DFT results

GeSiC2 in P3m1, trigonal by r2SCAN => frequency of the lowest Γ-point optical mode (negative values denote imaginary frequencies) 214.0 cm^-1, average high-frequency dielectric constant 7.054, n_avg (long-wavelength limit, mean over directions) 2.656, n_e − n_o 0.079
Pt7Au in Fm-3m by PBEsol => frequency of the lowest Γ-point optical mode (negative values denote imaginary frequencies) 82.78 cm^-1
SbVS4 in P-6m2, hexagonal by rVV10 => frequency of the lowest Γ-point optical mode (negative values denote imaginary frequencies) 19.28 cm^-1
PdCuSn8 in C222 by PET-OMat-S (machine-learned potential) => frequency of the lowest Γ-point optical mode (negative values denote imaginary frequencies) 48.00 cm^-1
Cu7Ga in P2/m, monoclinic by GFN1-xTB (tight binding) (remark: doubtful: it relaxed to a cell whose proportions differ from the given one's by over 8%) => frequency of the lowest Γ-point optical mode (negative values denote imaginary frequencies) -40.22 cm^-1
cassiterite (tin dioxide) by LDA => frequency of the lowest Γ-point optical mode (negative values denote imaginary frequencies) 101.4 cm^-1
alpha-tin monoxide, (001)-plane biaxial strain: +2.4%, cell clamped out of plane by rev-vdW-DF2 => frequency of the lowest Γ-point optical mode (negative values denote imaginary frequencies) 104.5 cm^-1
CrPb2O5 in C2/m, monoclinic, uniaxial strain ∥ [100]: +0.8% by r2SCAN => frequency of the lowest Γ-point optical mode (negative values denote imaginary frequencies) 39.11 cm^-1, average high-frequency dielectric constant 4.892, n_avg (long-wavelength limit, mean over directions) 2.212 [experiment: unstrained CrPb2O5 (phoenicochroite, C2/m): refractive index = 2.44 (at 589 nm, middle principal value)]
InGaP2 in P3m1, trigonal, biaxial ε_∥ = +1.2%, (0001) plane by r2SCAN => frequency of the lowest Γ-point optical mode (negative values denote imaginary frequencies) 68.12 cm^-1
GaAlSb2 in P-4m2, tetragonal, at 4 GPa by PBEsol+D3(BJ) => frequency of the lowest Γ-point optical mode (negative values denote imaginary frequencies) 39.23 cm^-1
Cd2SeTe in P-4m2, -2.4% biaxial strain in the (001) plane, other dimensions held by bond-order (force field) => frequency of the lowest Γ-point optical mode (negative values denote imaginary frequencies) 80.97 cm^-1
RhCo2Ni in Pmm2, orthorhombic by PET-OMat-S (machine-learned potential) => frequency of the lowest Γ-point optical mode (negative values denote imaginary frequencies) 126.2 cm^-1
BaAlGeH in P3m1, -2.25% uniaxial strain along [0001] by PBEsol => frequency of the lowest Γ-point optical mode (negative values denote imaginary frequencies) 111.5 cm^-1
Zn2BVO6 in R3, rhombohedral by PET-OMat-S (machine-learned potential) => frequency of the lowest Γ-point optical mode (negative values denote imaginary frequencies) 103.7 cm^-1
LaZnPO in P4/nmm, +1% biaxial strain in the (100) plane by PBE => frequency of the lowest Γ-point optical mode (negative values denote imaginary frequencies) 52.64 cm^-1
Nb2TiRe in P2/m, monoclinic, biaxial ε_∥ = +1.2%, (001) plane by PET-OMAD-S (machine-learned potential) => frequency of the lowest Γ-point optical mode (negative values denote imaginary frequencies) 139.6 cm^-1
BaInAlO4 in R3m, rhombohedral by MACE-MPA-0 (machine-learned potential) => frequency of the lowest Γ-point optical mode (negative values denote imaginary frequencies) 53.56 cm^-1
scandium tantalate in Cmmm, orthorhombic, biaxial ε_∥ = -3.6%, (001) plane by PBE => frequency of the lowest Γ-point optical mode (negative values denote imaginary frequencies) -85.49 cm^-1, average high-frequency dielectric constant 5.354
NbNiSi in F-43m, cubic, at 6 GPa by revPBE => frequency of the lowest Γ-point optical mode (negative values denote imaginary frequencies) 260.0 cm^-1
SnMgS2 in P4mm by rev-vdW-DF2 => frequency of the lowest Γ-point optical mode (negative values denote imaginary frequencies) 68.05 cm^-1
Cu4AlVO6 in F222, orthorhombic by SevenNet-l3i5 (machine-learned potential) => frequency of the lowest Γ-point optical mode (negative values denote imaginary frequencies) -94.09 cm^-1
Cu4CoPtNi2 in P4mm, tetragonal by EAM (force field) (remark: doubtful: it relaxed to a cell whose proportions differ from the given one's by over 8%) => frequency of the lowest Γ-point optical mode (negative values denote imaginary frequencies) 76.07 cm^-1
La2PdNiSi4 in Amm2, orthorhombic by PET-OMat-S (machine-learned potential) => frequency of the lowest Γ-point optical mode (negative values denote imaginary frequencies) 47.65 cm^-1
tetragonal potassium bifluoride, uniaxial strain ∥ [100]: +0.75% by PBE => frequency of the lowest Γ-point optical mode (negative values denote imaginary frequencies) 101.9 cm^-1, average high-frequency dielectric constant 1.872, n_avg (long-wavelength limit, mean over directions) 1.368 [experiment: unstrained KHF2 (I4/mcm): refractive index = 1.354 (single crystal, at 589 nm, in the basal plane)]
GeSi3 in P-4m2, tetragonal by SevenNet-l3i5 (machine-learned potential) => frequency of the lowest Γ-point optical mode (negative values denote imaginary frequencies) 148.0 cm^-1
InGa3Se4 in P3m1 by PET-MAD-S 1.6+D3(BJ) (machine-learned potential) => frequency of the lowest Γ-point optical mode (negative values denote imaginary frequencies) 12.63 cm^-1
In2GaAlO6 in P-6m2 by SevenNet-0 (machine-learned potential) => frequency of the lowest Γ-point optical mode (negative values denote imaginary frequencies) 82.71 cm^-1
InGaSe2 in P6_3mc, hexagonal by vdW-DF-cx => frequency of the lowest Γ-point optical mode (negative values denote imaginary frequencies) -29.14 cm^-1
magnesium tin nitride in R3m, rhombohedral by PBE => frequency of the lowest Γ-point optical mode (negative values denote imaginary frequencies) 122.5 cm^-1
InGaN2 in P3m1, +1.5% biaxial strain in the (0001) plane, other dimensions held by GFN1-xTB (tight binding) => frequency of the lowest Γ-point optical mode (negative values denote imaginary frequencies) 79.67 cm^-1
BeF2 in P6222 by PBE => frequency of the lowest Γ-point optical mode (negative values denote imaginary frequencies) -44.92 cm^-1, average high-frequency dielectric constant 1.742, n_avg (long-wavelength limit, mean over directions) 1.320, n_e − n_o 0.002 [experiment: BeF2 (phase not stated): refractive index = 1.33 (at 590 nm)]
Ru11Ni in P-6m2, hexagonal by PET-OMat-S (machine-learned potential) => frequency of the lowest Γ-point optical mode (negative values denote imaginary frequencies) 41.69 cm^-1